Computed values

monoclinic AsLa₃S₃ (No. 9)
functional: r2SCAN+rVV10
mass density: 5.67 g cm⁻³
decomposition energy ΔE_d (compound minus competing phases): -10 meV/atom
E_coh per atom: 5.92 eV per atom

hexagonal CuLaP (No. 194)
functional: r²SCAN
volume: 20 Å³/atom

10 µm of 2H-Al3GaN4, doped to 2e15 cm⁻³
functional: PBE bands corrected to HSE06 with PBE electron-phonon scattering, in an energy-diffusion equation
field at which the electron ionization coefficient α equals 10⁴ cm⁻¹: 6.00 MV/cm

GaAs:Be ([Be] = 10^16.91 cm⁻³, growth temperature 670 °C, anion share 0.1)
functional: VASP (PBEsol with hybrid band edges)
remark: an upper limit
log10 of the compensating charge density in cm⁻³: 12

tetragonal ClH₄Rb₅ (No. 83)
functional: r2SCAN+rVV10
mass density: 3.22 g cm⁻³
decomposition energy ΔE_d (compound minus competing phases): 32 meV/atom
E_coh per atom: 2.13 eV per atom

tetragonal Ba₂Bi (No. 139), (101) face
functional: r2SCAN+rVV10
work function φ: 2.3 eV

beta-zirconium, (100) face
functional: r²SCAN
work function φ: 3.2 eV
expt.: Zr (β (bcc), Im-3m): work function 4 eV (polycrystal)

rhodium deposited at 0.5 monolayers per second on the (100) face of rhodium at 670 K
functional: GGA-PBE
energy barrier for adatom migration on a terrace: 0.912 eV
step-down diffusion barrier: 1.21 eV